Computed values

Task: estimate the r2SCAN on r2SCAN+rVV10 geometries result for reacted PCl3 (split into P (on Co) and 3 × Cl (on Co)) on bare Co(0001) (coverage 1.19 per nm²) (remark: other products may be lower).
Answer: Φ (with adsorbate) 5.23 eV

Task: estimate the r2SCAN result for C on O's site next to Sc on Hf's site in HfO2 in Pca21 (in its lowest form at each charge) (remark: the supercell may bias an open shell's anisotropy; not checked against measurements).
Answer: lowest eigenvalue of the elastic dipole tensor in charge state +2, with the Fermi level at the VBM (positive for lattice expansion) -1.0 eV, middle eigenvalue of the elastic dipole tensor, charge state +2, EF at the valence band maximum (positive for lattice expansion) 9.2 eV and largest principal elastic dipole component, q = +2, Fermi level referenced to and set at the VBM (positive sign for lattice dilation) 12.0 eV

Q: What does RPBE//rev-vdW-DF2 give for NH2/θ-CuAl2(101) (Al/Cu-terminated) (slab cell with a surface area of 1.41 nm²) (remark: not checked against measurements; the surface itself rearranges)?
A: The average formation energy per adsorbate at a coverage of 2.8 nm⁻², relative to gas-phase NH3 and H2 is -0.47 eV, the average formation energy per adsorbate at a coverage of 4.3 nm⁻², relative to gas-phase NH3 and H2 is -0.45 eV, the average formation energy per adsorbate at a coverage of 5.7 nm⁻², relative to gas-phase NH3 and H2 is -0.39 eV, the average formation energy per adsorbate at a coverage of 8.5 nm⁻², relative to gas-phase NH3 and H2 is -0.22 eV and the average formation energy per adsorbate at a coverage of 9.9 nm⁻², relative to gas-phase NH3 and H2 is -0.17 eV.

Task: estimate the binary-encounter-Bethe (BEB) theory on G0W0 levels//ωB97X-D3(BJ) result for gaseous AlMe2(O2CH) (name: (formato)dimethylaluminium) (remark: not checked against measurements).
Answer: electron-impact ionization rate constant (Maxwellian EEDF, Te = 2 eV) 2.3e-16 m³/s, electron-impact ionization rate constant (Maxwellian EEDF, Te = 3 eV) 2.2e-15 m³/s, electron-impact ionization rate constant (Maxwellian EEDF, Te = 5 eV) 1.6e-14 m³/s and electron-impact ionization rate constant (Maxwellian EEDF, Te = 10 eV) 9.1e-14 m³/s

Q: What does B2GP-PLYP-D3(BJ)//ωB97X-D3(BJ) give for gaseous MnEt(CO)4 (name: tetracarbonyl(ethyl)manganese) (remark: not checked against measurements)?
A: The adiabatic electron affinity (rearranged anion) is 1.97 eV and the vertical electron detachment energy of the rearranged anion is 3.06 eV.

Task: estimate the PBEsol on HSE06 geometries result for the complex formed by a carbon-on-oxygen substitution and a silicon-on-zirconium substitution in monoclinic O2Zr in P21/c, no. 14 (charge +3, spin 1/2, on the O site with 3 Zr at a mean 2.09 Å, about C1 symmetry, nucleus: Si with 4 O at 1.71 to 1.84 Å and 1 C at 1.85 Å, part of the defect, 1.85 Å from the atom with the most spin).
Answer: spin density integrated over the atom's Voronoi cell 0.024 electrons

Q: What does r2SCAN on HSE06 geometries give for Na on Zn's site next to Na on Zn's site in wurtzite ZnO in P63mc (charge -1, spin 1/2, about Cs symmetry, nucleus: Na with 4 O at 2.15 to 2.25 Å, part of the defect, 2.25 Å from the atom with the most spin) (remark: the isotropic part lacks core polarization)?
A: The a_iso(²³Na) is -7.78 MHz and the anisotropic ²³Na hyperfine constant b (A∥ = a + 2b) is 2.99 MHz.

Q: What does r2SCAN+rVV10 give for a single Ge adatom on 4H-SiC(0001), with one H on each top Si atom?
A: The closest H separation at the diffusion saddle point (lowest-barrier hop) is 1.75 Å, the adatom height at the transition state of the easiest hop, relative to the clean surface's outermost atom is 1.40 Å, the Bader charge at the saddle point of the lowest-barrier hop is 0.10 e and the absolute Hirshfeld spin moment of the adatom at the saddle point of the easiest hop is 1.47 μB.

Task: estimate the r2SCAN+rVV10 with HSE06 band edges result for a gold interstitial in rock-salt PbSe in Fm-3m, no. 225 (under the most favourable growth conditions for the dopant, Δμ_Au = 0 eV relative to the elemental phase) (remark: a lower state may be missing; not checked against measurements).
Answer: energy of formation for net charge +1 with the electron chemical potential at the VBM 0.99 eV, energy of formation for net charge -1 with the electron chemical potential at the VBM 2.88 eV and E_form (EF at midgap) 1.35 eV

Q: What does r2SCAN give for an O atom (neighbours Zn at 1.96 Å (which has 4 O), In at 2.11 Å (5 O), In at 2.15 Å (4 O), In at 2.40 Å (5 O); 2.64 Å from the defect) at an O vacancy holding two H (charge 0; as two H on metals; the missing O was bonded to 3 In and 1 Zn; nearest metals In at 2.2 Å, Zn at 2.2 Å, In at 2.3 Å, In at 2.5 Å and Ga at 3.2 Å) in amorphous In-Ga-Zn oxide (In:Ga:Zn = 4:1:1) (remark: not checked against measurements; a learned potential made the glass; with the core hole its sign may differ)?
A: The initial-state O 1s core-level binding energy shift relative to the O average in the defect-free film is 0.19 eV and the defect-induced initial-state shift in the O 1s binding energy of the same atom is -0.16 eV.

Task: estimate the r2SCAN+rVV10 result for the initially bare β-Si3N4(10-10) surface at an adsorbed H coverage of 9.1 nm⁻² (1.32 nm² slab cell) (remark: a rebuilt layer, which a real surface needn't reach).
Answer: VBM of the upper half of the slab vs. vacuum -5.45 eV and conduction band edge of the slab's upper half on the absolute (vacuum) scale -0.76 eV

Q: What does r2SCAN+rVV10 give for the band of the O-H stretch of weakly hydrogen-bonded OH bonded to Si (the higher in wavenumber of 2 such; one mode per cell) at the reacting site after the step O-H* + MoCl5 → O-MoCl4* + HCl on alpha-cristobalite SiO2 (101) surface carrying 4.9 × 10¹⁴ single silanols/cm² (1.6 nm² per periodic cell) (remark: not checked against measurements; the product may have lower forms)?
A: The integrated IR absorption intensity per cell, polarised along the surface normal is 5.3 km/mol.

Task: estimate the r2SCAN result for a lithium interstitial in wurtzite GaN in P63mc, no. 186 (charge +1, C3v symmetry, local vibrational mode: the highest of 2, 2-fold degenerate, in a phonon gap) (remark: its lab check passed, but had no case like this).
Answer: vibrational frequency in the harmonic approximation 519 cm^-1

Q: What does PBEsol on HSE06 geometries give for the complex formed by a gallium-on-hafnium substitution and a gallium-on-hafnium substitution in HfO4Zr in Pc, no. 7 (polar orthorhombic phase, Hf and Zr in alternate (001) planes, charge -1, spin 1/2, about C1 symmetry, nucleus: O with 1 Ga at 1.90 Å and 1 Zr at 2.19 Å, with the most spin) (remark: this charge is never the stable one)?
A: The isotropic hyperfine interaction with the oxygen-17 nucleus is -26.8 MHz, the ¹⁷O anisotropic HFCC A_aniso (A∥ = A_iso + 2A_aniso) is -88.0 MHz, the ¹⁷O quadrupolar coupling constant CQ is -8.38 MHz and the spin density integrated over the atom's Voronoi cell is 0.577 electrons.

Task: estimate the LAK on r2SCAN geometries result for a Ga atom (bonded to 5 O; 3.90 Å from the defect) at an O vacancy holding two H (charge 0; as two H on metals; the missing O was bonded to 2 Ga and 1 Zn; nearest metals Ga at 1.7 Å, Ga at 1.9 Å, Zn at 2.0 Å, Zn at 3.0 Å and Ga at 3.1 Å) in amorphous Ga-Zn oxide (Ga:Zn = 2:1) (remark: such values missed their lab check; a learned potential made the glass).
Answer: nuclear quadrupole coupling constant C_Q of ⁷¹Ga -14.0 MHz

Task: estimate the PBEsol on HSE06 geometries result for the complex formed by a lithium-on-aluminum substitution and a zinc-on-aluminum substitution in wurtzite AlN in P63mc, no. 186 (charge 0, spin 3/2, about Cs symmetry, nucleus: N with 3 Al at 1.86 to 1.87 Å and 1 Li at 2.02 Å, 3.29 Å from the atom with the most spin).
Answer: isotropic ¹⁴N hfcc 3.81 MHz, ¹⁴N anisotropic hyperfine constant b (A∥ = a + 2b) 2.81 MHz, ¹⁴N nuclear quadrupole coupling constant 1.02 MHz and spin density integrated over the atom's Voronoi cell 0.241 electrons